Q: What does r2SCAN+rVV10 give for one triplet O2 molecule in glassy HfO$_{2}$ (at one cell's bottleneck, in a ring of 4 Hf and 4 O atoms, centred 1.73 Å from the nearest atom of the undisturbed glass, closest contact O to O 2.17 Å) (remark: not checked against measurements; a learned potential made the glass; bonds of the glass change; the search can miss sites where the gas takes an electron or reacts; for the intact gas, which may also react with the glass; the gas is partly an ion, which semilocal DFT favours; some of the gas's spin passes to the glass; a lower path may be missing; the top is approximate, as no saddle converged)?
A: The gas permeation barrier, taken as the maximum insertion energy along the easiest path through the glass with respect to the free gas is 3.19 eV, the diffusion activation energy E$_{D}$ (maximum along the most favourable pathway through the glass, measured from the most stable site) is 2.86 eV and the zero-point energy correction to the permeation barrier is 0.05 eV.

Q: What does LAK on r2SCAN geometries give for an O atom (bonded to 3 In and 1 Ga at 1.93 to 2.33 Å) in amorphous InGaO_x (In/Ga = 1/2) (quenched structure 8, no defects) (remark: such values missed their lab check; a learned potential made the glass)?
A: The ¹⁷O quadrupole coupling constant (C_Q) is 2.31 MHz.